| Compound | Symmetry | Case | Method | Remark | Result |
|---|---|---|---|---|---|
| AlV2C | P63/mmc, hexagonal | Cl at a vacancy trap on the V sublattice, Cl next to 3 V, one Al atom moved from its own site to a site of V, including the vacancy's formation, Cl taken from Cl2 gas, removed V referred to the pure element | RPBE on rescaled r²SCAN geometries | not checked against measurements | solution energy (without zero-point energy) 3.49 eV; solution energy (with zero-point energy from r2SCAN) 3.52 eV |
| WN | Pm-3m, cubic | cadmium interstitial defect | RPBE on r²SCAN geometries | not checked against measurements; it pushes an atom of W off its site | solution energy (against bulk Cd) 4.82 eV |
| W2C | P-31m | Nb on W's site | optB86b-vdW on r²SCAN geometries | not checked against measurements | solution energy (against bulk Nb and bulk W) -1.01 eV |
| Y_i in amorphous Zr2Al2O7 | - | charge +3, Fermi level at mid-gap, mean over cells' lowest sites | r²SCAN+rVV10 on r²SCAN geometries | not checked against measurements; a learned potential made the glass | solution energy (against bulk Y) -4.82 eV; solution energy (against a free Y atom) -9.16 eV |